DFT results

With r²SCAN+rVV10, we obtain for Cs2HfS4 (Pbca) a volume of 29.8 Å³/atom.